compound & theory & Ti-Br distance to the leaving ligand in the reactant [Å] & total Wiberg-Mayer bond order to the leaving ligand & relaxed force constant of the bond that breaks [N/m] & Bader charge on the leaving ligand in the reactant [e] & electronic dissociation energy to unrelaxed fragments [kJ/mol] \\
\hline
gas-phase reaction Ti(C5Me5)Br3 → Ti(C5Me5)Br2 + Br & PBE0-D3(BJ) & 2.378 & 0.95 & 171 & -0.55 & 355 \\